Calculated properties

formula; symmetry; method; result
Ba2Pt3Zn6; P-62m; r2SCAN; "real dielectric function ε_1(633 nm) -9.7; imaginary part of the relative permittivity at 633 nm 16"
CuTiF6; I4/mmm; r2SCAN+U; "E above hull 13 meV atom⁻¹; density ρ 3.22 g cm⁻³"